DFT results

Hf2TaNb3N6 (R32) by r2SCAN → average volume per atom 10.9 Å3/atom